DFT results

With GGA-PBEsol, we obtain for Li4 O8 S1 Se1 (P-1, triclinic) a mixing energy relative to Li2SO4 and Li2SeO4 in the P21/c structure of 2.564 meV per atom.